Crystal	Space group	Case	experiment	Theory	Average electron effective mass [m_0]
rhombohedral BaTiO3	R3m	-	BaTiO3 (P4mm): electron mass 6.5 m_e	BLYP	2.30
monoclinic potassium chlorostannate	-	+0.8% biaxial strain parallel to (010)	-	TASK	1.11